At the r²SCAN level, Cd4SeTe3 (space group Pm) (remark: without LO-TO splitting) shows a highest zone-center phonon of 171 cm-1. According to HSE, Y2RhGe (space group Amm2) (on the lattice of Y2AuGe) (remark: without LO-TO splitting) has a highest zone-center phonon of 185 cm-1. According to optB88-vdW, VF3 (space group Pm-3m) (remark: without LO-TO splitting) has a highest zone-center phonon of 534 cm-1. According to r2SCAN+rVV10, AlSiTe3 (space group P-31m) (on the lattice of InSiTe3) (remark: without LO-TO splitting) has a highest zone-center phonon of 500 cm-1. According to HSE, InB3N2As2 (space group Amm2) (remark: doubtful: it relaxed to a cell whose proportions differ from the given one's by over 8%; without LO-TO splitting) has a highest zone-center phonon of 1444 cm-1. According to SevenNet-0+D3(BJ) (machine-learned potential), Sr2CAs2ClBr (space group Cm) (-1.5% uniaxial strain along [010], other dimensions held) (remark: doubtful: it relaxed to a cell whose proportions differ from the given one's by over 8%; without LO-TO splitting) has a highest zone-center phonon of 1064 cm-1. According to r²SCAN, B4PAs2Sb (space group Pmm2) (remark: without LO-TO splitting) has a highest zone-center phonon of 760 cm-1. At the PET-OMAD-S (machine-learned potential) level, AlVPd2 (space group P4/mmm) (remark: without LO-TO splitting) shows a highest zone-center phonon of 325 cm-1. At the r²SCAN level, TaV2C2 (space group R-3m) (on the lattice of HfV2C2) (remark: without LO-TO splitting) shows a highest zone-center phonon of 602 cm-1. According to PET-OMAD-S+D3(BJ) (machine-learned potential), ZrOHI (space group R-3m) (at 2 GPa) (remark: without LO-TO splitting) has a highest zone-center phonon of 1314 cm-1. According to SevenNet-0 (machine-learned potential), Ga4AsP3 (space group I-42m) (remark: without LO-TO splitting) has a highest zone-center phonon of 322 cm-1. At the GGA-PBEsol level, Ru2IrSi3 (space group P4/mmm) (remark: without LO-TO splitting) shows a highest zone-center phonon of 430 cm-1. According to r²SCAN, CsLaIn2Br6 (space group R3) (remark: without LO-TO splitting) has a highest zone-center phonon of 149 cm-1. At the r²SCAN level, KGeSb (space group P6_3mc) (remark: without LO-TO splitting) shows a highest zone-center phonon of 222 cm-1. According to HSE, Ag2CaPbBr6 (space group R3) (on the lattice of Na2CaPbBr6) (remark: without LO-TO splitting) has a highest zone-center phonon of 164 cm-1. According to GGA-PBEsol, NaGaSi (space group P63/mmc) (remark: without LO-TO splitting) has a highest zone-center phonon of 389 cm-1. At the r²SCAN level, Sr2MgCrO6 (space group I4/m) (remark: without LO-TO splitting) shows a highest zone-center phonon of 790 cm-1. According to r²SCAN, BaAl2Se2Te2 (space group Cccm) (-2% uniaxial strain along [100]) (remark: without LO-TO splitting) has a highest zone-center phonon of 409 cm-1. According to GGA-PBEsol, InGaAl2N4 (space group P-42m) (+2.4% biaxial strain in the (110) plane) (remark: without LO-TO splitting) has a highest zone-center phonon of 644 cm-1. At the r²SCAN level, SiSn (space group R-3m) (remark: without LO-TO splitting) shows a highest zone-center phonon of 452 cm-1. At the PET-OMat-S (machine-learned potential) level, TiPdSi (space group P6_3mc) (remark: without LO-TO splitting) shows a highest zone-center phonon of 331 cm-1. According to PET-OMAD-S (machine-learned potential), Mg2SnS3O (space group Cm) (+1.8% shear strain between [001] and [010]) (remark: without LO-TO splitting) has a highest zone-center phonon of 553 cm-1. According to MACE-MPA-0 (machine-learned potential), La2LiCuSi2 (space group P-6m2) (remark: without LO-TO splitting) has a highest zone-center phonon of 398 cm-1. At the GGA-PBEsol level, RaPdCl6 (space group R-3m) (remark: without LO-TO splitting) shows a highest zone-center phonon of 318 cm-1.